First-principles data

Task: estimate the LAK on r2SCAN geometries result for an In atom (with a share of the trapped electrons; neighbours O at 2.07, 2.19, 2.37, 2.37 and 2.46 Å; nearest metal Zn at 2.71 Å; 2.0 Å from the defect) at an O vacancy (charge 0; the missing O was bonded to 1 In and 3 Zn; nearest metals Zn at 1.7 Å, Zn at 1.9 Å, In at 2.0 Å, Zn at 2.5 Å and Ga at 3.5 Å) in amorphous InGaZnO4 (remark: such values missed their lab check, which had only other elements; a learned potential made the glass; it may ionize in a larger cell).
Answer: quadrupole coupling C_Q of ¹¹⁵In -322 MHz and field-gradient asymmetry η 0.73

Task: estimate the ωB97M-V//ωB97X-D3(BJ) result for gaseous Rh(OH)2⁻ (triplet, anion of: dihydroxorhodium) (remark: the singlet is spin-contaminated, so the true gap is probably about twice this).
Answer: electronic energy of the singlet relative to the triplet 0.30 eV

Task: estimate the HSE06 result for Au_i migration in diamond (C) (path: the lowest for long-range travel, charge -1) (remark: the same calculation in r2SCAN missed its lab check).
Answer: lowest principal value of the saddle's elastic dipole less the ground state's orientation average (positive if it expands the crystal) -37.6 eV, middle principal value of the saddle's elastic dipole less the ground state's orientation average (positive if it expands the crystal) -16.6 eV and highest principal value of the saddle's elastic dipole less the ground state's orientation average (positive if it expands the crystal) 64.2 eV

Task: estimate the r2SCAN+rVV10 result for La-doped polar orthorhombic (Pca2_1) Hf0.5Zr0.5O2 with La on 6.25% of cation sites, compensating vacancies on 1.56% and uncompensated vacancies on 1.56% of the O sites (stress-free, one quasi-random Hf15Zr15La2O62 cell, single domain, axis 1 the long one and 3 along the polarization as counted from fluorite) (remark: not checked against measurements; the gap is narrow, which makes responses unsure).
Answer: piezoelectric constant d33 -3.0 pm/V, piezoelectric constant d31 -2.2 pm/V, piezoelectric constant d32 -3.1 pm/V, piezoelectric constant d15 -3.2 pm/V, piezoelectric constant d24 6.7 pm/V and piezoelectric constant d33,f of a clamped film (along c) -4.74 pm/V

Task: estimate the r2SCAN+rVV10 result for HfCl4 adsorbed on Cu(100), with half a layer of Cl in fourfold hollows (c(2×2)) (coverage 0.99 per nm², intact) (remark: not checked against measurements).
Answer: adsorption energy (negative if bound) -0.45 eV

Q: What does r2SCAN give for an O atom (bonded to 1 In and 3 Zn; 2.93 Å from the defect) at an O vacancy holding one H (charge +1; as H on metal; the missing O was bonded to 4 Zn; nearest metals Zn at 2.1 Å, Zn at 2.3 Å, Zn at 2.4 Å, Zn at 2.6 Å and Zn at 3.3 Å) in amorphous indium gallium zinc oxide with an atomic ratio of In:Ga:Zn = 1:1:4 (remark: not checked against measurements; a learned potential made the glass; includes a lasting rearrangement of the glass; without the cell's charged background, about 0.2 eV higher per unit of positive charge; with the core hole its sign may differ)?
A: The initial-state O 1s binding-energy shift (relative to its element's mean in the defect-free film) is 0.51 eV and the initial-state O 1s binding-energy shift (relative to the same atom without the defect) is 0.07 eV.

Task: estimate the r2SCAN result for a Ga atom (bonded to 6 O; to 5 O without the defect; 3.74 Å from the defect) at interstitial H (charge -1; as H on metal; nearest metals Ga at 1.5 Å, Ga at 3.0 Å, Ga at 3.1 Å, Ga at 3.1 Å and Ga at 3.2 Å) in Ga2O3 in the amorphous state (remark: such values missed their lab check; a learned potential made the glass; usually not the lowest form at this charge; the sign means little, as η is near 1).
Answer: quadrupole coupling C_Q of ⁷¹Ga -15.3 MHz and field-gradient asymmetry η 0.94

Q: What does r2SCAN on r2SCAN+rVV10 geometries give for intact adsorbed BCl3 on amorphous SiO2 with 4.1 OH per nm² (coverage 0.69 per nm²) (remark: one small patch, and a learned potential made the glass; the surface is metastable, as it has a lower form)?
A: The shift of the vacuum level by the adsorbate (relative to the adsorbate-free surface) is 0.59 eV.